Calculated properties

Q: What does GGA-PBEsol give for a two-dimensional crystal of Ge$_2$PBr (in-plane strain ε$_{xx}$ = ε$_{yy}$ = +2%)?
A: The a is 3.805 Å, the lattice constant b is 4.505 Å and the out-of-plane distance between the outermost atoms is 8.367 Å.

Task: estimate the GGA-PBEsol result for CoCu$_5$ (P2/m).
Answer: a 4.384 Å, lattice constant b 2.473 Å, unit-cell parameter c 6.179 Å, calculated density 9.338 g/cm^3, average nearest-neighbor distance 2.473 Å and angle between the a and c axes of the conventional cell 90.37 deg

Q: What does GGA-PBEsol give for O substituting for N (next to 4 Al) in GaAlN2 (P-4m2) (6.25% O)?
A: The a is 3.153 Å, the unit-cell parameter c is 8.850 Å, the average distance from the impurity site to the 4 nearest atoms is 1.966 Å and the ΔV$_{atom}$/V$_{atom}$ is 0.728 %.

Q: What does GGA-PBE give for substitutional Cu on the Rh site (CuRh) in RhCoAl$_2$ (P4/mmm) (site fraction 1/8)?
A: The a is 4.142 Å, the unit-cell parameter c is 2.949 Å, the average distance from the impurity site to the 8 nearest atoms is 2.529 Å and the ΔV$_{atom}$/V$_{atom}$ is -0.098 %.

Q: What does GGA-PBEsol give for CoCuSn$_2$ (P$\bar{3}$m1)?
A: The a is 3.974 Å, the unit-cell parameter c is 5.053 Å, the calculated density is 8.646 g/cm^3, the average nearest-neighbor distance is 2.548 Å and the smallest interatomic separation is 2.526 Å.

Q: What does r²SCAN give for ordered ZnS$_{0.25}$Se$_{0.25}$Te$_{0.5}$ (P3m1)?
A: The a is 4.119 Å and the unit-cell parameter c is 13.50 Å.

In the lab, Mg2La (Fd-3m) shows a = 8.787 Å (Cu2Mg type).
Q: What does r²SCAN give for cubic Laves phase Mg$_2$La?
A: The a is 8.783 Å.

Q: What does GGA-PBE give for substitutional Ti on the vanadium site ($\mathrm{Ti_{V}}$) in VCoSi (F$\bar{4}$3m) (with 25% titanium)?
A: The a is 5.454 Å, the average distance from the impurity site to the 4 nearest atoms is 2.411 Å and the ΔV$_{atom}$/V$_{atom}$ is 2.058 %.